DFT results

A P substitutional on O in monoclinic HfO₂ (threefold O site, charge +1, P relaxed off the site, like an interstitial beside a vacancy, no free-carrier scattering, 1e20 defects/cm³, averaged over directions) was studied in HSE06 (partly with r2SCAN force constants) + T-matrix and Boltzmann transport (remark: the same calculation in r2SCAN missed its lab check on dopants that give free carriers; the defect's scattering is probably a little low; the host's anharmonic force constants fit less well than usual), where its lattice thermal conductivity suppression (1 − κL/κL,0) at 300 K equals 22 % and its excess thermal resistivity at 300 K equals 22 m K/kW.

an extra Y atom in amorphous Ru46W28N26 (relaxed from the largest voids, mean over sites) was studied in r2SCAN meta-GGA (remark: this method missed its lab check; a learned potential made the glass; the glass settled further at some sites; an estimate, as the glass settled further at some sites; single hops understate the barrier to diffusion), where its dissolution energy at the saddle point of the lowest-barrier hop, relative to bulk Y equals -0.41 eV.